First-principles data

r²SCAN ΔSCF on r²SCAN+rVV10 geometries run on β-Si3N4(0001) surface with 6.0 OH and 6.0 NH groups per nm², F atom (bonded to W; one of 5 alike) of intact adsorbed WF6, adsorption density 0.67 nm⁻² (remark: not checked against measurements; the surface is metastable, as it has a lower form; a bond of the surface opens; less sure, as electrons probably drifted into a level that the hole pulls down) finished: F 1s BE shift (reference: F attached to W in WF6 vapor) = -2.62 eV, F 1s core-level shift minus its initial-state part, relative to F bonded to W in gas-phase WF6 = -1.21 eV
r²SCAN+rVV10 run on a-Zn2SiO4, reaction Zn-O + CH3OH → Zn-OCH3 + H-O of one molecule with one Zn-O bond, representative site with a 2.11 Å Zn–O bond, target Zn bound to 4 O, leaving O bound to 1 Si and 3 Zn inclined at 83°, 85° and 125° to the bond, initial state with the molecule adjacent (remark: a learned potential made the glass; other bonds change too) finished: atoms-in-molecules (AIM) charge on the Zn undergoing attack = 1.41 e, atoms-in-molecules (AIM) net charge of the leaving oxygen = -1.50 e, Bader charge of the molecule-derived O = -1.24 e, Bader charge of the transferred hydrogen = 0.67 e
RPBE//r²SCAN+rVV10 run on otherwise hydrogen-covered AlN(0001) surface, reaction AlCH3(g) + NH2* → NH(AlH(CH3))* (insertion in a surface bond) at a surface Al atom, θ(H) = 3/4, H adsorbed on a neighbouring Al atom, in-plane cell area 1.00 nm² (remark: not checked against measurements; a lower path may exist; the path was followed in a higher electronic state; the surface has already gained unpaired spins; the surface rearranged as it relaxed) finished: activation barrier from the adsorbed state = 0.67 eV
PBEsol on HSE06 geometries run on InGaZnO4 (space group P2/m), Li on Zn's site next to Mg on Zn's site, Ga and Zn ordered in rows, charge +1, spin 1, about Cs symmetry, nucleus: Ga with 4 O at 1.84 to 1.87 Å, 2.67 Å from the atom with the most spin, mean of 2 alike finished: ⁶⁹Ga quadrupolar coupling constant CQ = 10.6 MHz, spin density integrated over the atom's Voronoi cell = -0.002 electrons
r²SCAN molecular dynamics run on fluorinated monoclinic HfO2(-111) with 18.3 × 10¹⁴ F atoms/cm², one impact of a neutral 50 eV Xe atom, projectile launched perpendicular to the surface, aimed to miss fluorine at height 1.0 Å by 1.14 Å and hafnium at depth 0.5 Å by 1.30 Å, 0 K substrate, negative depths lie above the highest host atom (remark: one trajectory, not a mean) finished: ΔE_pot at 412.5 fs = 18.36 eV, ΔE_pot at 454.5 fs = 17.26 eV
PBEsol ΔSCF on r²SCAN+rVV10 geometries run on bare wurtzite ZnO(10-10) surface, N atom (in C4H12NSi; bonded to 2 C and Si, and to Zn of the surface) of the adsorbed product of the step SiH2(NEt2)2 → SiH2(NEt2)* + NEt2*, adsorption density 0.75 nm⁻² (remark: its lab check passed, but had no case like this; the product may have lower forms) finished: N 1s binding energy (referenced to the vacuum level of the adsorbate-free surface, calibrated to one measured line) = 404.72 eV
r²SCAN on r²SCAN+rVV10 geometries run on a-SrTiO3, reaction Sr-O + NH3 → Sr-NH2 + H-O of one molecule with one Sr-O bond, avg. over 3 typical bond sites (remark: the same calculation in r2SCAN+rVV10 missed its lab check on reaction energies; a learned potential made the glass; the search is unsure in glasses with a metal; at some sites the attacked bond doesn't fully break) finished: energy of the product minus that of the free molecule plus the empty glass = 1.52 eV
HSE06 on r²SCAN geometries run on amorphous In-Ga-Zn oxide (In:Ga:Zn = 4:1:1), In atom (bonded to 6 O; 3.60 Å from the defect) at an O vacancy (charge +2; the missing O was bonded to 3 In and 1 Ga; nearest metals Ga at 2.3 Å, In at 2.6 Å, In at 2.6 Å, In at 2.6 Å and Zn at 2.7 Å) (remark: such values missed their lab check, which had only other elements; a learned potential made the glass; the sign means little, as η is near 1) finished: ¹¹⁵In quadrupolar coupling constant C_Q = -269 MHz
ωB97M-V/C-PCM//B3LYP-D4 run on the aqueous cleavage of the Si-Cl bond of Si(SiH3)3-Cl (a cluster model of silicon after a halogen's etch) by HF2⁻, 3 further explicit waters, etchant at 1 mol/L, associative path (remark: this method missed its lab check) finished: Gibbs free energy of the reactant complex relative to the separated reactants at 25 °C = 24.1 kJ/mol, ΔG‡(TS1) vs. separated reactants (Si–F formation, 25 °C) = 22.4 kJ/mol, relative Gibbs energy of the intermediate adduct (25 °C, separated reactants taken as zero) = -16.1 kJ/mol, ΔG of the product complex vs. separated reactants (25 °C) = -30.3 kJ/mol
DD-PBE0 on HSE06 geometries run on A-La2O3, complex formed by nitrogen incorporated on the oxygen sublattice and yttrium incorporated on the lanthanum sublattice, charge 0, spin 1/2, on the O site with 6 La at a mean 2.73 Å, about Cs symmetry, nucleus: La with 6 O at 2.35 to 2.73 Å and 1 N at 2.87 Å, 2.87 Å from the atom with the most spin finished: spin density integrated over the atom's Voronoi cell = -0.001 electrons
HSE06 + transition-state theory with a kT/h prefactor run on O vacancy in the near-interface region of the SiO2/4H-SiC stack with polar interfaces, model 3, 1.9 Å into the amorphous SiO2 from interface 1, the Si face, (0001), of 4H-SiC against SiO2, total charge 0, reaction: Si-Si + H2 → Si-H + H-Si (remark: one path at one site in one model; the reactants have a lower arrangement; not checked against measurements) finished: log10 of the forward rate constant (s⁻¹) from the ZPE-corrected barrier at 125 °C = -10.2, log10 of the forward rate constant (s⁻¹) from the ZPE-corrected barrier at 400 °C = -0.5
r²SCAN molecular dynamics run on fluorinated rutile GeO2(110), with 5.6 terminal F and 5.6 bridging F per nm², recoil ejection of GeF from the surface, GeF (bridging ligands included) kicked normal to and out of the surface, 4 Ge-O, 1 Ge-F and 1 F-Ge bonds to the surface, Ge lying 1.96 Å below the top atom, 1.07 nm² lateral cell, 0 K (remark: not checked against measurements; it passes close to another atom; the threshold for a recoil of one of its atoms alone could be quite different) finished: Eth for ejection of Ge as GeF2 = 17.6 eV